Calculated properties

compound	case	functional	remark	result
amorphous InGaZnO4 of low density (5.53 g/cm³)	O atom (bonded to 2 In and 1 Ga; 2.54 Å from the defect) at interstitial H (charge +1; as a hydroxyl; nearest metals In at 2.7 Å, In at 2.7 Å, Ga at 2.9 Å, In at 3.6 Å and Ga at 4.0 Å)	HSE06 on r2SCAN geometries	such values missed their lab check; a learned potential made the glass	C_Q(¹⁷O) 4.55 MHz
amorphous indium gallium zinc oxide with an atomic ratio of In:Ga:Zn = 5:1:6	O atom (bonded to 2 In and 2 Zn; 3.05 Å from the defect) at an O vacancy (charge 0; the missing O was bonded to 2 In and 1 Ga; nearest metals Ga at 1.5 Å, In at 1.8 Å, Zn at 3.2 Å, In at 3.3 Å and Zn at 3.4 Å)	DFT (r2SCAN)	such values missed their lab check; a learned potential made the glass; includes a lasting rearrangement of the glass	C_Q(¹⁷O) 2.00 MHz; EFG asymmetry parameter η 0.24
amorphous In-Ga-Zn oxide (In:Ga:Zn = 4:2:3)	O atom (bonded to 3 In and 1 Zn; 3.74 Å from the defect) at interstitial H (charge +1; as a hydroxyl; nearest metals Zn at 2.3 Å, In at 2.6 Å, In at 2.6 Å, Zn at 2.6 Å and In at 3.0 Å)	HSE06 on r2SCAN geometries	such values missed their lab check; a learned potential made the glass; the structure isn't a minimum in HSE06; includes a lasting rearrangement of the glass	C_Q(¹⁷O) 2.54 MHz
amorphous indium gallium zinc oxide with an atomic ratio of In:Ga:Zn = 2:1:2	O atom (bonded to 1 In and 3 Zn at 1.94 to 2.32 Å), defect-free, quenched sample 3	HSE06 on r2SCAN geometries	such values missed their lab check; a learned potential made the glass	C_Q(¹⁷O) -4.36 MHz